The (001) facet of NaFeGe2O6 (C2/c, No. 15) (10.5 Å film) was studied in MS1 (remark: not the ground state), where its CBM depth below vacuum equals 6.19 eV.